Task: estimate the r²SCAN+D3(BJ) result for SnCl4 in P2/c (under biaxial strain of +2.4% in the (001) plane, other dimensions fixed).
Answer: mean nearest-neighbour (NN) spacing 2.399 angstrom, minimum distance from Cl to its nearest neighbors 2.324 angstrom and distance from Cl to its farthest first-shell neighbor 2.602 angstrom

Task: estimate the PBE result for ordered Hf0.375Ti0.625N in Pmmm (uniaxial strain ∥ [100]: +1.6%, transverse dimensions constant).
Answer: mean nearest-neighbour (NN) spacing 2.157 angstrom, minimum distance from Hf to its nearest neighbors 2.158 angstrom and distance from Hf to its farthest first-shell neighbor 2.228 angstrom

Task: estimate the PBE result for β-cristobalite SiO2 in Fd-3m (uniaxial strain ∥ [001]: +2.4%, transverse dimensions constant).
Answer: mean nearest-neighbour (NN) spacing 1.629 angstrom, minimum distance from O to its nearest neighbors 1.629 angstrom and distance from O to its farthest first-shell neighbor 1.629 angstrom

Task: estimate the PBE result for AuInO3 in C2/c (remark: doubtful).
Answer: mean nearest-neighbour (NN) spacing 2.049 angstrom

Q: What does PBE give for SmSbTe in P4/nmm (in the unit cell of LaSbTe)?
A: The mean nearest-neighbour (NN) spacing is 3.186 angstrom and the mean Sm-site bond distance (CN = 9) is 3.377 angstrom.

Q: What does PBEsol give for CePd2Si2 in I4/mmm (under biaxial strain of -2.4% in the (001) plane, other dimensions fixed)?
A: The mean nearest-neighbour (NN) spacing is 2.502 angstrom, the minimum distance from Si to its nearest neighbors is 2.291 angstrom and the distance from Si to its farthest first-shell neighbor is 2.428 angstrom.

Task: estimate the PBEsol result for AuCuPd in P2/m (+2.4% shear strain between [100] and [010]).
Answer: mean nearest-neighbour (NN) spacing 2.584 angstrom, minimum distance from Au to its nearest neighbors 2.672 angstrom and distance from Au to its farthest first-shell neighbor 2.899 angstrom

Q: What does r²SCAN give for Sr3ZrHfTiO9 in Amm2 (under biaxial strain of +1.5% in the (100) plane, other dimensions fixed)?
A: The mean nearest-neighbour (NN) spacing is 2.148 angstrom, the minimum distance from Ti to its nearest neighbors is 1.958 angstrom and the distance from Ti to its farthest first-shell neighbor is 2.032 angstrom.

Q: What does PBEsol give for a 2D sheet of ordered In0.5Ga0.5Se?
A: The mean nearest-neighbour (NN) spacing is 2.554 angstrom, the thickness t measured between outermost atomic centres is 5.093 angstrom, the length of lattice vector a is 3.863 angstrom and the mean Se-site bond distance (CN = 3) is 2.555 angstrom.

Task: estimate the PBEsol result for ZrTi2VSi4 in Pmmm ([100], [010] shear strain component = +1.5%).
Answer: mean nearest-neighbour (NN) spacing 2.570 angstrom, minimum distance from Ti to its nearest neighbors 2.525 angstrom and distance from Ti to its farthest first-shell neighbor 2.941 angstrom

Q: What does PBEsol give for SrBiO2I in Cmcm (uniaxial strain ∥ [100]: -1.5%, transverse dimensions constant)?
A: The mean nearest-neighbour (NN) spacing is 2.522 angstrom, the minimum distance from Sr to its nearest neighbors is 2.454 angstrom and the distance from Sr to its farthest first-shell neighbor is 2.454 angstrom.

Q: What does PBEsol give for TiAuCu2 in P4/mmm (under biaxial strain of -3% in the (001) plane, other dimensions fixed)?
A: The mean nearest-neighbour (NN) spacing is 2.572 angstrom, the minimum distance from Ti to its nearest neighbors is 2.561 angstrom and the distance from Ti to its farthest first-shell neighbor is 3.050 angstrom.

Q: What does PBE+D3(BJ) give for SbVTe4 in Pmn21 (under biaxial strain of -3% in the (001) plane, other dimensions fixed)?
A: The mean nearest-neighbour (NN) spacing is 2.751 angstrom, the minimum distance from Te to its nearest neighbors is 2.684 angstrom and the distance from Te to its farthest first-shell neighbor is 3.268 angstrom.

Q: What does r²SCAN give for antiperovskite Ca3SnO (in the unit cell of Ca3PbO)?
A: The mean nearest-neighbour (NN) spacing is 2.624 angstrom and the mean Sn-site bond distance (CN = 12) is 3.427 angstrom.

Q: What does PBE give for PtGe2 in Pnnm (+3% shear strain between [010] and [100])?
A: The mean nearest-neighbour (NN) spacing is 2.528 angstrom, the minimum distance from Ge to its nearest neighbors is 2.514 angstrom and the distance from Ge to its farthest first-shell neighbor is 2.581 angstrom.

Q: What does PBE give for ordered Mg0.4Zn0.6O in R3m (uniaxial strain ∥ [0001]: -3%, transverse dimensions constant)?
A: The mean nearest-neighbour (NN) spacing is 1.971 angstrom, the minimum distance from Mg to its nearest neighbors is 1.966 angstrom and the distance from Mg to its farthest first-shell neighbor is 1.969 angstrom.

Q: What does PBEsol give for a 2D sheet of ordered MoS1.5Se0.5 (biaxial in-plane strain ε = +2%)?
A: The mean nearest-neighbour (NN) spacing is 2.422 angstrom, the thickness t measured between outermost atomic centres is 3.229 angstrom, the minimum distance from Se to its nearest neighbors is 2.526 angstrom and the distance from Se to its farthest first-shell neighbor is 2.530 angstrom.

Q: What does PBEsol give for AgAlO2 in P63/mmc (+1.5% biaxial strain in the (0001) plane, other dimensions held)?
A: The mean nearest-neighbour (NN) spacing is 1.977 angstrom, the minimum distance from Ag to its nearest neighbors is 2.095 angstrom and the distance from Ag to its farthest first-shell neighbor is 2.095 angstrom.

Q: What does PBEsol give for Ti3Si3N8 in P-6 (on the lattice of Ge3Si3N8)?
A: The mean nearest-neighbour (NN) spacing is 1.762 angstrom and the mean Ti-site bond distance (CN = 4) is 1.869 angstrom.

Task: estimate the PBE result for Ga2Al2P3As in Amm2 (uniaxial strain ∥ [010]: +2.4%, transverse dimensions constant).
Answer: mean nearest-neighbour (NN) spacing 2.412 angstrom, minimum distance from Al to its nearest neighbors 2.402 angstrom and distance from Al to its farthest first-shell neighbor 2.449 angstrom

Q: What does PBEsol give for Cs4SnGeBr12 in R-3m ([1-100], [0001] shear strain component = +2.25%)?
A: The mean nearest-neighbour (NN) spacing is 2.826 angstrom, the minimum distance from Ge to its nearest neighbors is 2.492 angstrom and the distance from Ge to its farthest first-shell neighbor is 2.498 angstrom.

Task: estimate the PBE result for ScN in P63mc (in the unit cell of InN).
Answer: mean nearest-neighbour (NN) spacing 2.174 angstrom and mean Sc-site bond distance (CN = 4) 2.188 angstrom

Q: What does PBEsol give for CdZn2O3 in P63mc (uniaxial strain ∥ [0001]: +2.4%, transverse dimensions constant)?
A: The mean nearest-neighbour (NN) spacing is 2.008 angstrom, the minimum distance from Zn to its nearest neighbors is 1.956 angstrom and the distance from Zn to its farthest first-shell neighbor is 2.020 angstrom.

Q: What does rev-vdW-DF2 give for Ag5Cu2Al5 in P3m1 ([1-100], [11-20] shear strain component = +4.5%)?
A: The mean nearest-neighbour (NN) spacing is 2.715 angstrom, the minimum distance from Cu to its nearest neighbors is 2.534 angstrom and the distance from Cu to its farthest first-shell neighbor is 2.917 angstrom.

Q: What does PBEsol give for Hf3TiO8 in P-4m2 (on the lattice of Hf3ZrO8)?
A: The mean nearest-neighbour (NN) spacing is 2.029 angstrom and the mean Ti-site bond distance (CN = 4) is 1.994 angstrom.

Q: What does PBEsol give for Ni7Au in Fm-3m ([110], [001] shear strain component = +4.5%)?
A: The mean nearest-neighbour (NN) spacing is 2.478 angstrom, the minimum distance from Ni to its nearest neighbors is 2.478 angstrom and the distance from Ni to its farthest first-shell neighbor is 2.558 angstrom.

Q: What does PBEsol give for SrAl4O7 in C2/c (uniaxial strain ∥ [100]: -3.6%, transverse dimensions constant)?
A: The mean nearest-neighbour (NN) spacing is 1.800 angstrom, the minimum distance from O to its nearest neighbors is 1.722 angstrom and the distance from O to its farthest first-shell neighbor is 1.805 angstrom.

Task: estimate the PBEsol result for SiSSe in P1 (in the unit cell of GeSSe).
Answer: mean nearest-neighbour (NN) spacing 2.209 angstrom and mean Si-site bond distance (CN = 4) 2.233 angstrom

Task: estimate the PBEsol result for a 2D sheet of Hf3TaS6Se2 (biaxial in-plane strain ε = +1.5%).
Answer: mean nearest-neighbour (NN) spacing 2.528 angstrom, thickness t measured between outermost atomic centres 3.228 angstrom, minimum distance from S to its nearest neighbors 2.464 angstrom and distance from S to its farthest first-shell neighbor 2.555 angstrom

Q: What does r²SCAN give for AuCu5Sn6 in P-3m1 (+1.5% uniaxial strain along [0001], other dimensions held)?
A: The mean nearest-neighbour (NN) spacing is 2.639 angstrom, the minimum distance from Au to its nearest neighbors is 2.732 angstrom and the distance from Au to its farthest first-shell neighbor is 2.837 angstrom.

Task: estimate the PBE result for ScAlO3 in R32 (uniaxial strain ∥ [0001]: +2.4%, transverse dimensions constant).
Answer: mean nearest-neighbour (NN) spacing 1.990 angstrom, minimum distance from Sc to its nearest neighbors 2.039 angstrom and distance from Sc to its farthest first-shell neighbor 2.228 angstrom

Q: What does PBEsol give for ordered Hf0.25Ti0.75O2 in C2/m ([100], [010] shear strain component = +1.5%)?
A: The mean nearest-neighbour (NN) spacing is 1.956 angstrom, the minimum distance from Ti to its nearest neighbors is 1.932 angstrom and the distance from Ti to its farthest first-shell neighbor is 2.013 angstrom.